Simulation summary

With r²SCAN ΔSCF on r²SCAN+rVV10 geometries, we obtain for a surface O atom (bonded to H and 3 Hf; 3.5 Å below the adsorbate-free surface's top heavy atom) beside reacted HCOOH (split into CHO2 (on Hf) and H (on O)) on amorphous HfO2 with 6.7 F per nm² (coverage 0.84 per nm²) (remark: its lab check passed, but had no case like this; one small patch, and a learned potential made the glass; the surface is metastable, as it has a lower form; other products may be lower) an O 1s core-level binding energy (CLBE, from the surface's pre-adsorption vacuum level, aligned to one measured peak) of 537.92 eV, an O 1s CLS relative to the substrate component of 2.29 eV, an initial-state contribution to the O 1s core-level shift relative to the substrate peak of 1.34 eV and a screening component of the substrate-referenced oxygen 1s binding-energy shift of 0.95 eV.